## orthorhombic FeRhIr$_{4}$ (space group Amm2, #38)
PET-OMat-S (machine-learned potential) results
bulk modulus: 210 GPa